Y5ZnTe4 in I4/m was studied in r2SCAN+rVV10, where its second-order elastic constant C16 equals 17.2 GPa.
Within DFT (r2SCAN), orthorhombic RuRh5Al6 in Immm is found to have a second-order elastic constant C44 of 127 GPa, a second-order elastic constant C55 of 132 GPa and a second-order elastic constant C66 of 126 GPa.
CuMgP2O7 in C2 was studied in DFT (r2SCAN), where its second-order elastic constant C11 equals 176 GPa, its second-order elastic constant C12 equals 52.7 GPa, its second-order elastic constant C13 equals 81.9 GPa, its second-order elastic constant C22 equals 253 GPa, its second-order elastic constant C23 equals 123 GPa and its second-order elastic constant C33 equals 233 GPa.
Within DFT (r2SCAN), tetragonal Hf4ZrN4 in I4/m is found to have a second-order elastic constant C16 of 10.9 GPa.